DFT results

La₄AgZn₂Al [C2, No. 5] / BEEF-vdW / electronic density of states near the Fermi level (within about 0.4 eV) 0.951 states/eV per atom
Ag₂CdGeTe₃Se [Cm, No. 8] / DFT-HSE06 / average volume per atom 31 Å^3/atom
C₉H₅N [P1̄, No. 2], at 1 GPa / r2SCAN+D3(BJ) / hole effective mass (harmonic mean over directions) 3.647 m0
PN₂Cl₅ [P1, No. 1] / PET-MAD-S 1.6+D3(BJ) (machine-learned potential) / minimum optical phonon frequency ω_min at the Γ point (imaginary modes negative) 38.66 cm^-1
V₆Ga₂C [I4/mmm, No. 139], +1.5% biaxial strain in the (100) plane / PET-MAD-S 1.6 (machine-learned potential) / average volume per atom 13 Å^3/atom
Li₇Ag₂ [P3̄1m, No. 162] / BEEF-vdW / formation energy from the elements -0.1 eV atom⁻¹
NbMo3Se6Te2 [P3m1], +1.6% biaxial strain in the (0001) plane, other dimensions held / r2SCAN+D3(BJ) / E_strained − E_unstrained 6.697 meV per atom / average in-plane normal stress (+ tensile, − compressive) 3.071 GPa
perovskite potassium trifluoronickelate, -1.5% biaxial strain in the (001) plane / DFT-PBEsol / me* 2.35 m0
Dy₂S₂Te [I4/mmm, No. 139], on the lattice of Ce2S2Te / DFT-PBEsol / mean NN distance 2.851 angstrom / mean Dy-site bond distance (CN = 4) 2.645 angstrom
TiCo₄Cu [F4̄3m, No. 216] / DFT-r2SCAN (remark: doubtful) / elastic modulus C44 80.68 GPa / maximum local spin moment 1.771 μ_B / Poisson's ratio (Voigt–Reuss–Hill average) 0.335 / longitudinal sound speed in the polycrystalline material 5.743 km/s / transverse sound velocity vt of the polycrystalline aggregate 2.860 km/s / Debye temperature derived from elastic moduli 417.4 K
Cd₂Zn₂SSe₃ [P3m1, No. 156] / Stillinger-Weber (force field) / bulk modulus B0 64 GPa
Nb8CuNi3 [C2/m] / DFT-PBEsol / average volume per atom 15 Å^3/atom
Co₂Ir [I4/mcm, No. 140] / DFT-HSE06 (remark: doubtful: it includes the strain energy of another functional's geometry) / formation energy from the elements 0.3 eV atom⁻¹
MgZnMo₂O₈ [P2, No. 3] / DFT-PBEsol (remark: doubtful) / hole effective mass (harmonic mean over directions) 2.283 m0
PdCuPSeS [Cmc21], on the lattice of PdCuAsSeS / DFT-r2SCAN / calculated band gap 0.0 eV
TiZrVTe₆ [Cm, No. 8], +1.6% biaxial strain in the (001) plane / DFT (LDA) / electronic density of states near the Fermi level (within about 0.2 eV) 0.733 states/eV per atom / degree of spin polarisation around EF 53.91 % / maximum local spin moment 1.307 μ_B
NbSI₂ [C2, No. 5], on the lattice of NbSBr2 / HSE06+D3 / mean NN distance 2.449 angstrom / mean I-site bond distance (CN = 2) 2.750 angstrom
RbNaSc₂S₄ [P6̄m2, No. 187] / PET-MAD-S 1.6+D3(BJ) (machine-learned potential) / formation energy from the elements -2.1 eV atom⁻¹
Zn₃Hg₂S₄Te [Imm2, No. 44], -0.8% biaxial strain in the (001) plane / Stillinger-Weber (force field) / E_strained − E_unstrained 0.943 meV per atom / average in-plane normal stress (+ tensile, − compressive) -0.796 GPa
CdSr2IrO5 [Immm] / vdW-DF2 / electronic density of states near the Fermi level (within about 0.2 eV) 0.464 states/eV per atom
Ba₂MgB₂O₆ [R3̄m, No. 166] / DFT-PBEsol / formation energy from the elements -2.9 eV atom⁻¹
Al₂ZrO₅ [Cmcm, No. 63] / DFT-HSE06 / bulk modulus B0 170 GPa
SnGe₃Te₄ [Pmmm, No. 47] / DFT-r2SCAN / formation energy from the elements 0.0 eV atom⁻¹
Y2TeS [R-3m] / DFT-PBEsol / electronic density of states near the Fermi level (within about 0.2 eV) 0.363 states/eV per atom / mean Fermi speed 3.863 10⁵ m/s / arithmetic mean of the Voigt and Reuss shear moduli 39.71 GPa / Hill Young's modulus EH 102.5 GPa / energy relative to the P63/mmc phase 44.11 meV per atom / Poisson's ratio (Voigt–Reuss–Hill average) 0.291